With HSE06, we obtain for D03-ordered Fe3Al (-2.4% [111] uniaxial strain) a theoretical energy gap of 0.00 eV. Experiment gives unstrained Fe3Al (Fm-3m) a band gap of 0 eV (metallic, no gap).